aqueous cleavage of the Si-O bond of SiH(SiH3)2-OH (a cluster model of silicon) by F⁻, extra explicit waters: 3, etchant: 1 M, mechanism: associative
functional: ωB97M-V/C-PCM//B3LYP-D4
remark: this method missed its lab check; in ωB97M-V/SMD it lies below a neighboring minimum, so is no barrier from that side
free energy of the second transition state (Si–O bond breaking and 2 hydrogen transfers) with respect to the isolated reactants at 25 °C: 79.6 kJ/mol

Si–N bond-breaking reaction between H$_{2}$PO$_{4}$⁻ and a cluster mimicking silicon nitride (SiH(OH)$_{2}$-NHSiH$_{3}$) under aqueous conditions, extra explicit waters: 3, etchant: 1 M, mechanism: associative
functional: LC-ωPBE-D3(BJ)/SMD//B3LYP-D4
remark: this method missed its lab check; no saddle was found, so a constrained structure stands in for it; in ωB97M-V/SMD it lies below a neighboring minimum, so is no barrier from that side
G$_{rel}$(TS2) at 25 °C (Si–N bond rupture, isolated reactants = 0): -0.1 kJ/mol

the aqueous cleavage of the Ge-O bond of Ge(OH)3-OGe(OH)3 (a cluster model of GeO2) by H3PO4, 6 further explicit waters, etchant at 1 mol/L, associative path
functional: PBE0-D3(BJ)/SMD//B3LYP-D4
remark: this method missed its lab check; in ωB97M-V/SMD it lies below a neighboring minimum, so is no barrier from that side
Gibbs free energy of the second transition state (H transfer) relative to the separated reactants at 25 °C: 24.6 kJ/mol

Si-Si ring-bond scission of SiH$_{2}$-SiH$_{2}$ in cyclic SiH$_{2}$(SiH$_{2}$)$_{5}$ by F⁻ in water (a-Si cluster model), extra explicit waters: 3, etchant: 1 M, mechanism: associative
functional: r²SCAN-D4/SMD//B3LYP-D4
remark: this method missed its lab check; no saddle was found, so a constrained structure stands in for it
ΔG(separated reactants → TS2) for Si–Si bond cleavage at 25 °C: 96.4 kJ/mol
ΔG(isolated reactants → TS3) at 25 °C with the Si-O bond forming in TS3: 92.5 kJ/mol